Calculated properties

| Compound | Symmetry | System | Method | Remark | Result |
|---|---|---|---|---|---|
| Sc2Te3 | R-3 | - | r2SCAN+rVV10 | - | magnetization M 0.00 μB/atom |
| Ag5In5Sn2(SO4)12 | P2/m | (011) slab | r²SCAN | perhaps lowered by a distortion | specific surface energy 0.43 J/m² |
| ReIrPt | Pnma | - | r2SCAN+rVV10 | - | average volume per atom 14.6 Å³/atom |
| Mg2Be2Te3Se | C2 | - | r2SCAN+rVV10 | - | K0 52 GPa |
| Ba7Nb2O12 | P2/c | - | r²SCAN | - | average volume per atom 18.1 Å³/atom |
| La2AlIrO6 | P21/c | (012) surface | r²SCAN | may be polar | specific surface energy 1.74 J/m² |
| Ca4Pt3TiO12 | R-3 | - | r²SCAN | - | shear modulus G 52 GPa; E 141 GPa |
| LiPa3O8 | I4/mmm | - | r²SCAN | - | mass density 9.12 g/cm^3; signed distance to the hull of all other phases (positive above) -32 meV atom⁻¹; cohesive energy per atom 7.32 eV per atom |
| ScSbO4 | P-42_1m | - | r2SCAN+rVV10 | - | magnetization M 0.00 μB/atom |
| Mn6Sn2C | Fm-3m | - | r²SCAN | - | shear modulus G 64 GPa; E 155 GPa |
| NH4MgF3 | I4/mcm | - | r²SCAN | - | K0 75 GPa |
| wadsleyite (Mg2SiO4) | - | - | G0W0@r2SCAN, before the exciton | - | one-shot GW bandgap before subtracting the exciton binding energy 8.36 eV |